Simulation summary

1. Ba₂Au₂Sn (Immm): MACE-MPA-0 (machine-learned potential) atomic volume 31 A^3/atom